Computed values

CaF2-type nickel disilicide was studied in SevenNet-l3i5 (machine-learned potential), where its bulk modulus equals 155 GPa. Within PET-OMAD-S (machine-learned potential), WTaCN (Cm) is found to have a bulk modulus of 345 GPa. Within DFT-PBE, BSb (F-43m) is found to have a bulk modulus of 98 GPa. HgBe3S2Te2 (R3m) was studied in MACE-MPA-0 (machine-learned potential), where its bulk modulus equals 55 GPa. WTi3Si8 (Amm2) was studied in PET-OMAD-S (machine-learned potential), where its bulk modulus equals 146 GPa. Al4NPAs2 (P-42m) was studied in PET-OMat-S (machine-learned potential), where its bulk modulus equals 88 GPa. wolfram was studied in DFT-PBEsol, where its bulk modulus equals 326 GPa. Experiment gives W (Im-3m) a bulk modulus of 311 GPa (bcc). Within EAM (force field), Fe2CoPdNi4 (Pmmm) is found to have a bulk modulus of 154 GPa.